fcc Rh by DFT-PBE → DOS near EF (about ±0.4 eV) 1.466 states/eV per atom
rock-salt NbC by DFT-PBE → DOS near EF (about ±0.4 eV) 0.365 states/eV per atom
rock-salt TiN (No. 225) by DFT (LDA) → DOS near EF (about ±0.4 eV) 0.397 states/eV per atom
ε-TiH2 (No. 139) by TPSS → DOS near EF (about ±0.4 eV) 0.376 states/eV per atom